Simulation summary

Formula	Symmetry	Case	experimental value	Theory	Remark	Result
ZrNiGe	Pnma, No. 62	-	-	MS-B86bl	-	density of states within about 0.4 eV of the Fermi energy 0.461 states/eV per atom
HfNi₄Ag	F-43m, No. 216	-	-	mBEEF	-	density of states within about 0.4 eV of the Fermi energy 0.671 states/eV per atom
ordered Hf₀.₅Ti₀.₅In₀.₅Al₀.₂₅Ga₀.₂₅	Pmm2, No. 25	superlattice with 2/2 periodicity	-	HSE06	-	density of states within about 0.4 eV of the Fermi energy 0.497 states/eV per atom
MgCoPtIn	P4/mmm, No. 123	superlattice with 1/1 periodicity	-	LAK	-	density of states within about 0.4 eV of the Fermi energy 0.449 states/eV per atom
ordered LaZr₀.₅Ti₀.₅Si	P-4m2, No. 115	-	-	r2SCAN	-	density of states within about 0.4 eV of the Fermi energy 1.107 states/eV per atom
MgAgHf₂Zr₂Pd₂	P4mm, No. 99	superlattice with 3/3 periodicity	-	r2SCAN	-	density of states within about 0.4 eV of the Fermi energy 0.511 states/eV per atom
WCo	Pmma, No. 51	-	-	OFR2	-	density of states within about 0.4 eV of the Fermi energy 0.901 states/eV per atom
NbSeS	R-3m, No. 166	superlattice with 2/2 periodicity	-	GFN1-xTB (tight binding)	-	density of states within about 0.4 eV of the Fermi energy 1.097 states/eV per atom
ordered W₀.₅Mo₀.₅Rh	P4/mmm, No. 123	-	-	LDA	-	density of states within about 0.4 eV of the Fermi energy 0.616 states/eV per atom
MoPt2	I4/mmm	-	-	WC	-	density of states within about 0.4 eV of the Fermi energy 0.719 states/eV per atom
SrIrRhB₂	F222, No. 22	superlattice with 1/1 periodicity	-	SCAN	-	density of states within about 0.4 eV of the Fermi energy 0.199 states/eV per atom
Y3PSb2	I4/mmm	-	-	LDA	-	density of states within about 0.4 eV of the Fermi energy 0.160 states/eV per atom
YGaSi2	P4/mmm	-	-	LDA	-	density of states within about 0.4 eV of the Fermi energy 0.392 states/eV per atom
Zr4CoIr	I422	-	-	vdW-DF2	-	density of states within about 0.4 eV of the Fermi energy 1.148 states/eV per atom
Sc₄As₂BiSb	R-3m, No. 166	superlattice with 2/2 periodicity	-	PBEsol	-	density of states within about 0.4 eV of the Fermi energy 0.275 states/eV per atom
RuBi	Pnma, No. 62	-	-	PBEsol	-	density of states within about 0.4 eV of the Fermi energy 0.957 states/eV per atom
HfInN2	P4/nmm	4 + 4 superlattice	-	TASK	-	density of states within about 0.4 eV of the Fermi energy 0.182 states/eV per atom
Sc4AuCuAgCd	R3m	1 + 1 superlattice	-	WC	-	density of states within about 0.4 eV of the Fermi energy 0.931 states/eV per atom
Ti₃V₃MoFe	R3, No. 146	superlattice with 1/1 periodicity	-	PBEsol	-	density of states within about 0.4 eV of the Fermi energy 1.225 states/eV per atom
Nb₅RuGe₂	P-4m2, No. 115	-	-	r2SCAN+D3(BJ)-ATM	-	density of states within about 0.4 eV of the Fermi energy 0.490 states/eV per atom
Ti₄In	Immm, No. 71	-	-	PBEsol	-	density of states within about 0.4 eV of the Fermi energy 1.313 states/eV per atom
UCo₂Ni₂Sn	P-4m2, No. 115	superlattice with 2/2 periodicity	-	PBEsol	-	density of states within about 0.4 eV of the Fermi energy 1.358 states/eV per atom; spin polarisation of the electronic states near the Fermi level -28.39 %; largest single-site spin moment (m_max) 0.800 Bohr magnetons
Ti₄ZnRh	P4/mmm, No. 123	superlattice with 1/1 periodicity	-	SCAN	-	density of states within about 0.4 eV of the Fermi energy 0.639 states/eV per atom
Ni₄InSb	F-43m, No. 216	-	-	vdW-DF-cx	doubtful: the average over energy may be far from the value at the Fermi level itself, and can even change the other way	density of states within about 0.4 eV of the Fermi energy 0.873 states/eV per atom
Cr₄Ga	I4/m, No. 87	-	-	r2SCAN	-	density of states within about 0.4 eV of the Fermi energy 0.633 states/eV per atom
Ag2In2SeSTe2	R3m	2 + 2 superlattice	-	r2SCAN	-	density of states within about 0.4 eV of the Fermi energy 0.272 states/eV per atom
Rh₆IrPt	P4/nmm, No. 129	superlattice with 2/2 periodicity	-	LDA	-	density of states within about 0.4 eV of the Fermi energy 1.421 states/eV per atom
ordered V₂In₀.₅Ga₀.₅C	P-3m1, No. 164	superlattice with 2/2 periodicity	-	PBEsol	-	density of states within about 0.4 eV of the Fermi energy 0.604 states/eV per atom
Zr₆SnPb	P-6m2, No. 187	superlattice with 1/1 periodicity	-	PBEsol	-	density of states within about 0.4 eV of the Fermi energy 0.972 states/eV per atom
WRu₃Al₂	Cmmm, No. 65	-	-	MS-B86bl	-	density of states within about 0.4 eV of the Fermi energy 0.252 states/eV per atom
Cu3Au-type MnNi₃	-	-	ordered moment = 3.2 μB (for Mn, ordered alloy)	MS-PBEl	-	density of states within about 0.4 eV of the Fermi energy 0.695 states/eV per atom; spin polarisation of the electronic states near the Fermi level 6.07 %; largest single-site spin moment (m_max) 3.482 Bohr magnetons
Cu₆InSn	P-6m2, No. 187	superlattice with 1/1 periodicity	-	SCAN+rVV10	-	density of states within about 0.4 eV of the Fermi energy 0.285 states/eV per atom